First-principles data

RPBE on r²SCAN geometries predicts that vacancy-mediated migration of Sn in AlNi [Pm3̄m, No. 221] (Al-site substitutional–vacancy pair, vacancy also on the Al site) (remark: not checked against measurements) has an Eb(solute–vacancy), with Eb > 0 for attraction of 0.51 eV.